When monoclinic N$_{3}$Ti$_{2}$Zr$_{2}$(001) in C2/m, no. 12 (t$_{film}$ = 5.1 Å) is calculated with PBEsol, the work function Φ is 3.74 eV. We ran HSE06 on a neutral Al interstitial in HfPdSi in Pnma (24-atom cell, from the pure elements) (remark: doubtful: it includes the strain energy of another functional's geometry) and found that its E$_{f}$ is 5.20 eV. When orthorhombic BaCu$_{2}$Si(100) in Pmmn, no. 59 (t$_{film}$ = 12.5 Å) is calculated with PBEsol, the surface energy σ is 0.95 J/m^2. When rhombohedral Cu$_{6}$Zn(10-11) in R-3, no. 148 (t$_{film}$ = 8.5 Å) is calculated with PBEsol, the near-Fermi-level density of states (DOS, window half-width ≈ 0.2 eV) is 0.344 states/eV per atom. We ran PBEsol on a (10-10)-oriented film of Au$_{6}$BaSr$_{2}$ (~7 Å thick ({11-20} of the parent hexagonal lattice), outermost Au replaced by Cu) and found that its near-Fermi-level density of states (DOS, window half-width ≈ 0.2 eV) is 0.384 states/eV per atom. When monoclinic ordered Sn$_{1.25}$Ge$_{0.75}$Te in Cm, no. 8 is calculated with HSE06 (remark: doubtful: it includes the strain energy of another functional's geometry), the formation energy per atom is 0.05 eV atom⁻¹. When As at the Co position in L12 Co$_{3}$Ti in Pm-3m, no. 221 (1 out of 24) is calculated with r2SCAN (remark: doubtful: the cells may differ in a second way, such as a distortion that only some of them made, so their differences needn't come from the stated change), the near-Fermi-level density of states (DOS, window half-width ≈ 0.4 eV) is 0.676 states/eV per atom, the spin polarization around the Fermi energy is -74.65 %, the net spin magnetic moment per cell is 17.49 μB and the maximum spin magnetic moment on a single atom is 1.816 μB. We ran r2SCAN on tetragonal CuIn$_{3}$La(100) in I4mm, no. 107 (t$_{film}$ = 6.8 Å) and found that its surface energy σ is 0.93 J/m^2.